Computed values

DFT (PBEsol) predicts that the point defect $\mathrm{Cl_{Se}}$ (site 4 of 4) in CrTa$_2$Se$_4$Te$_2$ (P3m1) (6.25% Cl-doped) (remark: doubtful: the cells may be in different spin or electronic states, so their differences needn't come from the stated change) has a net spin magnetisation per cell of 0.000 μB.